Calculated properties

Calculations on the lonsdaleite-type Sn(10-10) surface (hydrogen-terminated film, 11.9 Å thick) with PBEsol yield an ionization energy of 4.42 eV.

With PBE+D4, we obtain for the ordered GaP0.6As0.4(100) surface in #119 (4.0 Å thick film) (remark: doubtful: it includes the strain energy of another functional's geometry) a surface energy of 0.80 J/m2.

With PBE0@PBE, we obtain for tungstenite (WS2) in #194 a theoretical minimum direct band gap of 2.954 eV. In experiments on WS2 (P63/mmc), the smallest direct gap is 1.98 eV (300 K, A exciton transition energy, exciton binding not added).

Calculations on the GaInLi3(11-20) surface in #160 (4.6 Å thick film) with RPBE yield a theoretical energy band gap of 0.00 eV.

Calculations on the (110) surface of ScInN2 in P4/mmm (9.1 Å film) with PBEsol yield a surface energy of 1.04 J/m2.

With PBE, we obtain for cubic ZrSrO3 in #221 a cell parameter a of 4.172 Å, a density of 5.187 g/cc, an average nearest-neighbor distance ⟨d_NN⟩ of 2.259 Å and an average distance from Zr to its 6 nearest neighbors of 2.086 Å. In experiments on ZrSrO3 (Pm-3m), a = 4.154 Å (cubic perovskite, high-temperature phase, stable above 1360 K) and the density is 5.48 g/cm³ (cubic perovskite, pycnometry).

With PET-OMAD-S (machine-learned potential), we obtain for PtCuAl4 in R-3m (remark: without LO-TO splitting) an ω_max(Γ) of 292 1/cm.

Calculations on the Co4Ru(001) surface in #12 (15.8 Å thick film) with vdW-DF-C09 yield an electronic DOS in a window of about ±0.2 eV centered on the Fermi energy of 1.536 states/eV per atom, a spin polarization near the Fermi level of -25.15 % and a largest on-site spin moment of 1.572 Bohr magnetons.

With BLYP+D3, we obtain for the ordered Ga0.25Al0.75Sb(11-20) surface in #160 (10.9 Å thick film) a theoretical energy band gap of 0.66 eV.

With PBE, we obtain for the (11-20) surface of HfMoN2 in P-6m2 (7.3 Å film) a workfunction of 3.02 eV.

With PBE, we obtain for ordered ZrSi0.5Ge1.5 in #8 (remark: doubtful: it includes the strain energy of another functional's geometry) an excess enthalpy over a mechanical mixture of Cmcm ZrGe2 and Cmcm ZrSi2 of 12.97 meV/atom.

With PBEsol, we obtain for ordered Co2As0.25P0.75 in #6 a volume of 10.5 Å3/atom.

Calculations on substitutional Na on the Li site in In2AgLiTe4 in #82 (substituted fraction x = 1/4) with PBEsol+D3(BJ) (remark: doubtful: it includes the strain energy of another functional's geometry) yield a ΔE_sub of 0.53 eV.

With MEAM (force field), we obtain for the Rh(001) surface (9.6 Å thick film) a surface energy of 2.91 J/m2.

With LDA, we obtain for a sheet of PbAs2Se2Te2 in R-3m (1 layer) an ionization energy of 5.32 eV.

Calculations on In2ScYN4 in #12 with HSE06 yield a theoretical minimum direct band gap of 3.067 eV.

With PET-OMat-S (machine-learned potential), we obtain for CoCu in R-3m (remark: without LO-TO splitting) an ω_max(Γ) of 270 1/cm.

With PBE, we obtain for a neutral vacancy on the Bi sublattice in BiIn2 in #194 (In-rich environment, 36 atoms per supercell) (remark: doubtful: it includes the strain energy of another functional's geometry) a formation enthalpy of 0.44 eV.

With PET-OMat-S (machine-learned potential), we obtain for ordered ScAs0.25P0.75 in #221 an E_f of -1.46 eV/atom.

With LDA, we obtain for substitutional As on the Sn site (next to 2 Ge and 2 Sn) in ordered Sn0.5Ge0.25Si0.25 in #25 (doped with 12.5% arsenic and biaxially strained by +0.5% in the (001) plane (tetragonal {001})) an electronic DOS in a window of about ±0.4 eV centered on the Fermi energy of 0.180 states/eV per atom.

With PBEsol, we obtain for a neutral vacancy on the Ge sublattice in a sheet of GeBi2Te4 (with +1% equibiaxial in-plane strain applied to a 28-atom cell) a thickness between the outermost atoms of 10.71 Å, a mean outward displacement of first-shell atoms from the defect site of -0.089 Å and a max. displacement of host atoms of 0.352 Å.

Calculations on an atomically thin sheet of VAsBr in #156 (3L) with PBE+D3(BJ) yield an average nearest-neighbor distance ⟨d_NN⟩ of 2.510 Å, a thickness between the outermost atoms of 15.52 Å and an average interlayer spacing of 6.115 Å.

With r²SCAN, we obtain for an atomically thin sheet of ordered W0.5Mo0.5O3 in #31 (2L) an average electron effective mass of 0.52 m₀.

Calculations on the GaIn2P3(100) surface in #119 (8.1 Å thick film) with PBE (remark: doubtful: it includes the strain energy of another functional's geometry) yield a surface energy of 0.65 J/m2.

Calculations on ordered Ge0.75Sn0.25 in #164 with MACE-MPA-0 (machine-learned potential) yield a volume of 26.3 Å3/atom.

With GFN1-xTB (tight binding), we obtain for ordered Si0.375Ge0.625 in #215 a volume of 23.4 Å3/atom.

With LDA, we obtain for the Cd3Se2Te(11-20) surface in #156 (9.0 Å thick film) a theoretical energy band gap of 1.21 eV.

With r²SCAN, we obtain for the hexagonal MoP(11-20) surface (4.8 Å thick film) an average nearest-neighbor distance ⟨d_NN⟩ of 2.400 Å, a film thickness measured between the outermost atomic centers of 3.710 Å and a separation of the closest pair of atoms of 2.342 Å.

With PBEsol, we obtain for Al3Ni2Rh in #12 a separation of the closest pair of atoms of 2.486 Å.

Calculations on Zr3C2 in R3m with PET-OMat-S (machine-learned potential) yield a bulk modulus B_0 of 143 GPa.

With PBEsol, we obtain for a neutral vacancy on the Si sublattice (site 6 of 8) in IrTi3Hf4Si8 in #6 (32-atom host supercell) an electronic DOS in a window of about ±0.4 eV centered on the Fermi energy of 0.445 states/eV per atom.

Calculations on a neutral vacancy on the Mg sublattice (next to 2 Al and 10 Mg) in BiAlMg14 in #187 (pure-element reservoirs, 32-atom supercell) with PBE yield a formation enthalpy of 0.78 eV.